DFT results

| Crystal | Case | Functional | Remark | Result |
|---|---|---|---|---|
| amorphous form of InGaZnO4 | O atom (bonded to 2 In and 1 Zn; to 2 In, 1 Ga and 1 Zn without the defect; 3.02 Å from the defect) at an O vacancy holding one H (charge -1; as H on metal; the missing O was bonded to 1 In, 2 Ga and 1 Zn; nearest metals Ga at 2.0 Å, Zn at 2.0 Å, Ga at 2.2 Å, In at 2.4 Å and Zn at 3.3 Å) | HSE06 on r2SCAN geometries | such values missed their lab check; a learned potential made the glass; it may ionize in a larger cell; metals trap two of the electrons, and in HSE06 such forms are almost never as stable as charge +1 | quadrupole coupling C_Q of ¹⁷O 3.45 MHz |
| amorphous indium gallium zinc oxide with an atomic ratio of In:Ga:Zn = 3:1:2 | O atom (bonded to 3 In and 1 Zn; 2.78 Å from the defect) at interstitial H (charge -1; as H on metal; nearest metals In at 1.8 Å, Zn at 1.8 Å, In at 2.8 Å, Zn at 2.8 Å and Zn at 3.0 Å) | LAK on r2SCAN geometries | such values missed their lab check; a learned potential made the glass; usually not the lowest form at this charge; includes a lasting rearrangement of the glass | quadrupole coupling C_Q of ¹⁷O 3.33 MHz |
| gas-phase dissociative electron attachment e⁻ + SiCpH3 → SiCpH2 + H⁻ | - | CCSD(T)//ωB97X-D3(BJ) | not checked against measurements | thermochemical threshold energy at 0 K 3.18 eV |
| gas-phase dissociative electron attachment e⁻ + CuF(vtms) → Cu(vtms)⁻ (as loosely held pieces) + F | vtms: vinyltrimethylsilane | B2GP-PLYP-D3(BJ)//ωB97X-D3(BJ) | not checked against measurements | thermochemical threshold energy at 0 K 4.93 eV |